compound & space group & case & functional & remark & result \\
\hline
ordered Mg0.2Cd0.8S0.4Se0.6 & R3m & - & DFT (PBEsol) & - & formation energy -0.73 eV per atom \\
ordered ZnS0.5Se0.5 & P-4m2 & - & WC & - & volume 20.7 Å³ per atom \\
V6N & P-31m & on the lattice of Mn6N & PBEsol+SOC & - & calculated band gap 0.00 eV \\
ordered HfTe0.75Se0.25 & C2 & - & r2SCAN meta-GGA & - & volume 22.5 Å³ per atom \\
AgTaTe3 & Cmcm & - & BEEF-vdW & - & density of states within about 0.2 eV of the Fermi level 0.180 states/eV per atom \\
Y3Si2 & R-3m & - & r2SCAN+D3(BJ) & - & lowest optical phonon at the zone centre (negative if imaginary) 75.82 cm⁻¹ \\
MoCoRh5Ga & Pmmm & - & PET-OMat-S (machine-learned potential) & without LO-TO splitting & highest zone-center phonon 237 cm⁻¹ \\
thortveitite-type Sc2Ge2O7 & - & - & r2SCAN meta-GGA & - & volume 12.5 Å³ per atom \\